DFT results

With derived from the study of a defect (r²SCAN, against HSE06's band edges), and from the study of self-trapping (r²SCAN, with the carrier's self-interaction removed), we obtain for Li<sub>2</sub>Ga<sub>2</sub>TiGeO<sub>8</sub> (P2<sub>1</sub>2<sub>1</sub>2<sub>1</sub>) a cost of replacing a hole by a proton of -1.37 eV.

With derived from the study of a defect (r²SCAN, against HSE06's band edges), and from the study of self-trapping (r²SCAN, with the carrier's self-interaction removed), we obtain for Ba<sub>2</sub>Bi<sub>2</sub>O<sub>5</sub> (P2<sub>1</sub>/c) a cost of replacing a hole by a proton of -1.06 eV.

Calculations on BaTi<sub>3</sub>O<sub>7</sub> (barium trititanate) (C2/c) with derived from the study of a defect (r²SCAN, against HSE06's band edges), and from the study of self-trapping (r²SCAN, with the carrier's self-interaction removed) yield a cost of replacing a hole by a proton of -1.98 eV.

With derived from the study of a defect (r²SCAN, against HSE06's band edges), and from the study of self-trapping (r²SCAN, with the carrier's self-interaction removed), we obtain for Ga<sub>2</sub>Ti<sub>2</sub>O<sub>7</sub> (C2/c) a cost of replacing a hole by a proton of -1.86 eV.